the reaction CH3C(O)NCH* + O* → CH3C(O)NC* + OH* on Ir(111) / harmonic transition-state theory on rev-vdW-DF2 (remark: this method missed its lab check on barriers) / log10(kf/s⁻¹) at 200 °C, per site at unit coverages: -0.4 / log10(kf/s⁻¹) at 300 °C, per site at unit coverages: 2.1 / log10(kf/s⁻¹) at 400 °C, per site at unit coverages: 3.9 / log10 of the reverse reaction rate per site in s⁻¹ at unit coverages and 300 °C: 1.3
a-InGaZnO (In:Ga:Zn = 10:1:1), O atom (neighbours In at 2.09 Å (which has 5 O), In at 2.15 Å (5 O), In at 2.31 Å (5 O), In at 2.51 Å (5 O); 2.47 Å from the defect) at an O vacancy (charge +2; the missing O was bonded to 4 In; nearest metals In at 2.2 Å, In at 2.5 Å, In at 2.6 Å, In at 2.6 Å and In at 3.7 Å), 1 eV broadening applied, energy calibrant: measured ZnO peak / r2SCAN with half a core hole (remark: not checked against measurements; a learned potential made the glass) / cross section at the 1st of 3 maxima in the O K-edge NEXAFS spectrum: 1.24 Mb / absolute height of the 2nd of 3 peaks in the oxygen K-edge absorption spectrum: 0.79 Mb / σ_peak (O K-edge XAS, peak 3 of 3): 0.56 Mb